Formula; Symmetry; System; Theory; Remark; Result; measured
Ta4WRu3; I4/mmm; -; LDA+SOC; -; theoretical energy band gap 0.00 eV; -
BaZnCdO3; Imm2; -; HISS+SOC; -; theoretical energy band gap 3.04 eV; -
LiInS; Cmcm; -; PET-MAD-S 1.6 (machine-learned potential); -; "modulus of rigidity (Hill average) 20.44 GPa; E_VRH 51.65 GPa; Poisson's ratio from the Hill-averaged bulk and shear moduli 0.263; aggregate compressional wave velocity V_P 4.111 km/s; polycrystalline transverse sound velocity 2.330 km/s; Debye characteristic temperature from elastic data 272.8 K"; -
Au3In; Pmmn; -0.75% isotropic strain within the (001) plane; PBEsol; -; "density of states N(E) averaged over approximately E_F ± 0.2 eV 0.295 states/eV per atom; energy difference ΔE with respect to the unstrained lattice 1.068 meV per atom; direction-averaged in-plane stress σ_ip (positive for tension) -1.314 GPa"; -
Mn2Co3Al; Cmmm; +2.25% isotropic strain within the (100) plane; r2SCAN+rVV10; -; "density of states N(E) averaged over approximately E_F ± 0.2 eV 0.480 states/eV per atom; spin polarization around the Fermi energy 42.97 %; maximum spin magnetic moment on a single atom 3.055 μB; energy difference ΔE with respect to the unstrained lattice 15.00 meV per atom; direction-averaged in-plane stress σ_ip (positive for tension) 8.821 GPa"; -
pyrite-type SiAs2; Pa-3; -; LDA; -; density of states N(E) averaged over approximately E_F ± 0.4 eV 0.183 states/eV per atom; -
KRbIn2As2O; Cm; -; r2SCAN; -; theoretical direct band gap 1.241 eV; -
Zr2Pd; I4/mmm; at the lattice parameters of Ti2Pd; PBEsol; -; "mean nearest-neighbour (NN) spacing 2.676 Å; mean bond length between the Zr site and its 14 nearest neighbours 2.912 Å"; -
Rh2Al2Sn; P-3m1; -; PET-OMat-S (machine-learned potential); -; lowest zone-centre optic mode frequency (negative when imaginary) 106.6 cm-1; -
Li2O; Pnma; -; HISS; -; theoretical energy band gap 8.61 eV; Li2O (Fm-3m): band gap 8.0 eV (single crystal)
B3N2As; P3m1; P = 4 GPa; PBEsol; -; ρλ along the c-axis 24.18 10⁻¹⁶ Ω m²; -
Li2H6PtO6; P-3; -1.5% biaxial strain in the (0001) plane; B1WC; -; theoretical direct band gap 4.416 eV; -
Cd2HgZnTe4; P3m1; -; Stillinger-Weber (force field); -; lowest zone-centre optic mode frequency (negative when imaginary) 31.00 cm-1; -
SbGaF6; R-3; -; PET-MAD-S 1.6+D3(BJ) (machine-learned potential); -; "single-crystal elastic constant C44 42.23 GPa; Poisson's ratio from the Hill-averaged bulk and shear moduli 0.161; aggregate compressional wave velocity V_P 3.506 km/s; polycrystalline transverse sound velocity 2.229 km/s; Debye characteristic temperature from elastic data 305.4 K"; -
Ga3Al2P4N; R3m; -; r2SCAN+rVV10; -; volume 18.4 A^3/atom; -
Ga2AlPSb2; Imm2; -; r2SCAN; -; volume 25.9 A^3/atom; -
Cs4Au2HCl; P2/m; -; r2SCAN; -; theoretical energy band gap 2.41 eV; -
Li4SrSb2; R-3m; -; r2SCAN; -; lowest zone-centre optic mode frequency (negative when imaginary) 66.67 cm-1; -
La3EuPo4; Pm-3m; -; PBEsol; -; theoretical energy band gap 0.00 eV; -
GeHf3O8; P2/m; -; HSE06; -; theoretical energy band gap 4.32 eV; -
Al3As2Sb; Imm2; -; PET-MAD-S 1.6 (machine-learned potential); -; Debye characteristic temperature from elastic data 338.8 K; -
Hf4N; Pm-3m; -2.25% uniaxial strain along [001]; r2SCAN; -; "volumetric mass density 13.39 g cm⁻³; mean nearest-neighbour (NN) spacing 2.417 Å; shortest N–neighbor distance in the first coordination shell 2.199 Å; longest center-to-vertex distance in the N coordination polyhedron 2.266 Å; average strain perpendicular to the loading direction 0.729 %"; -
delafossite CuAlO2; R-3m; +2% uniaxial strain along [0001]; CAM-B3LYP; -; theoretical energy band gap 6.68 eV; -
V3S2Se4; P-3m1; -; LDA; -; magnetic moment 0.18 μ_B/atom; -
Zn3PdAg; C2/c; at the lattice parameters of Ni3PdAg; PET-OMat-S (machine-learned potential); without LO-TO splitting; top zone-centre optical mode 276 cm-1; -
Sr2GeO4; P2_1/m; -; LDA; doubtful: it includes the strain energy of another functional's geometry; E_form -2.81 eV/atom; -
TaNbCo2Si2; P-4m2; -0.75% isotropic strain within the (001) plane; PBEsol; -; "energy difference ΔE with respect to the unstrained lattice 2.122 meV per atom; direction-averaged in-plane stress σ_ip (positive for tension) -3.136 GPa"; -
BeZnS2; P-4m2; -; SCAN; -; orientationally averaged effective hole mass (harmonic average) 0.458 m_0; -
In6GaNAs6; R3m; -; LDA; -; density of states N(E) averaged over approximately E_F ± 0.4 eV 0.108 states/eV per atom; -
SnPbGe4S2Te4; Cm; +3% (001) biaxial strain, out-of-plane dimension fixed; r2SCAN; -; theoretical energy band gap 0.71 eV; -
RbAgAu2Se2; C2/m; -; r2SCAN; -; theoretical direct band gap 2.104 eV; -
CaScAu2Ga2; P-3m1; at 2 GPa; r2SCAN; -; lowest zone-centre optic mode frequency (negative when imaginary) 69.05 cm-1; -